Simulation summary

A (001) film of KNaZnSe2 (about 8 Å thick (on the ordered crystal's own axes), with S for the outermost Se) was studied in HSE06, where its electron affinity (EA) equals 2.1 eV.
Within PBEsol, Cs$_{2}$KCrBr$_{6}$(110) surface in Fm$\bar{3}$m (7.9 Å film) is found to have an electron affinity (EA) of 3.8 eV.
Within HSE06, the (100) surface of K3F2Br in Immm (4.3 Å film) is found to have an electron affinity (EA) of 1.0 eV.
HgZnTe$_{2}$(100) surface in Pmn2$_{1}$ (6.6 Å film) was studied in HISS+SOC, where its electron affinity (EA) equals 3.6 eV.